Calculated properties

Task: estimate the optB88-vdW//rev-vdW-DF2 result for the decomposition of *CH2OH to *CH2 and *OH over ScSi(010) terminated by both Sc and Si (lattice constants c < a < b) (remark: the same calculation in rev-vdW-DF2 missed its lab check).
Answer: barrier height from the adsorbed reactant to the transition state 0.59 eV

Q: What does HISS give for F on O's site in amorphous In-Ga-Zn oxide (In:Ga:Zn = 1:4:1) (at an O site originally bonded to Ga at 1.90 Å, Ga at 1.90 Å, Ga at 1.92 Å, Fermi level at the conduction band minimum, against ½F2 and ½O2) (remark: a learned potential made the glass; not checked against measurements; one site in one model; may include the glass's own relaxation)?
A: The E^f (q = +1) is 0.29 eV.

Task: estimate the harmonic transition-state theory on r2SCAN+rVV10//rev-vdW-DF2 result for the reaction Hf(N(CH3)2)2(NH2)* + H* → Hf(N(CH3)2)(NH2)* + HN(CH3)2* on Hf/N-terminated HfN(100) (remark: the same calculation in rev-vdW-DF2 missed its lab check on barriers; the program warned about an electronic state; a lower minimum lies just before the saddle; only an estimate, as no saddle converged).
Answer: log10 k_fwd (s⁻¹ per site, unit coverages) at 200 °C -7.2, log10 k_fwd (s⁻¹ per site, unit coverages) at 300 °C -3.4 and log10 k_fwd (s⁻¹ per site, unit coverages) at 400 °C -0.7

Task: estimate the RPBE-D3//r2SCAN+rVV10 result for Hf(NMe2)4 adsorbed on GaN(0001), with OH on three in four of the top Ga atoms and H2O on the rest (coverage 0.95 per nm², reacted: split into HfC6H19N3 (with H from the surface, on O) and C2H7N (with H from the surface, unbound), 1 Hf-N bond opened) (remark: not checked against measurements; the slab has an unscreened polarization field; the surface is metastable, as it has a lower form; other products may be lower).
Answer: reactive adsorption energy relative to the gas-phase molecule (negative = exothermic) -3.06 eV

Q: What does r2SCAN+rVV10 give for Y-doped rutile TiO2 with 2 Y replacing Ti and 1 O vacancy per 8 formula units ((001) film held at -2% biaxial epitaxial strain, most favorable configuration found, Imm2 (No. 44), ideal rutile coordinate system with a ≤ b) (remark: not checked against measurements)?
A: The lattice parameter a is 4.651 Å, the cell parameter along the b axis is 4.651 Å, the c-axis lattice constant is 3.189 Å, the cell volume divided by the number of formula units is 34.30 Å3 and the largest absolute difference between a cell angle and 90° is 6.1 deg.

Q: What does r2SCAN+rVV10 give for the band of the Si-N stretch of NH2 bonded to Si (mixed with the bend of CH bonded to two C and Hf; motion of the slab's own bonds; one mode per cell) at the reacting site after the step N-H* + Hf(MeCp)2Me(OMe) → N-Hf(MeCp)2(OMe)* + CH4 on β-phase Si3N4 (0001) surface with areal densities of 6.0 NH2/nm² and 6.0 NH/nm² (in-plane cell area of 1.5 nm²) (remark: such values missed their lab check in r2SCAN+rVV10; the product may have lower forms)?
A: The ω_harm is 836 cm^-1.

Q: What does ωB97M-V//r2SCAN+rVV10 give for the etch step *HfF2 + *O + HF(g) + HF(g) → *HfF2-F + *O-H + HF(g) (HF splitting its H-F bond over HfF2 and O, with a second HF as the proton's relay) on fluorinated monoclinic HfO2(001), with 7.6 bridging F per nm² (surface area of 1.06 nm² per cell) (remark: not checked against measurements; the surface is metastable, as it has a lower form)?
A: The pre-reaction coadsorption energy of both molecules, negative when bound is -1.46 eV, the energy change of reaction, separated reactants to products after desorption is -1.66 eV, the E(adsorbed products) − E(separated reactants) is -2.22 eV and the desorption energy of the volatile product is 0.56 eV.

Q: What does ωB97X-D3(BJ) give for gaseous RhF(NH2) (name: amidofluororhodium) (remark: a ground state's spin is unsure)?
A: The ZPE is 0.700 eV, the minimum harmonic frequency ω_min is 104 cm^-1 and the maximum harmonic wavenumber ν̃_max is 3665 cm^-1.